Calculated properties

At the WC level, TiVO4 (space group Pnc2, no. 30) shows an enthalpy of formation of -2.86 eV/atom.

According to PBEsol, a (11-20) slab of CuPt-ordered InP0.5As0.5 (space group R3m, no. 160) (t_film = 8.5 Å) has a calculated Eg of 1.05 eV.

At the LDA level, CdZn3S2O2 (space group Amm2, no. 38) shows a highest phonon frequency at q = 0 for the cell used in the calculation of 536.5 cm⁻¹.

When undoped S (native sulfur, Fddd) is measured, the band gap is 2.6 eV (approximate). At the r²SCAN level, the Se(S) defect in S (space group P3_221, no. 154) (substituted fraction x = 1/27) shows a calculated largest energy gap near the Fermi level of 2.698 eV and a calculated HOMO-LUMO gap of 2.698 eV.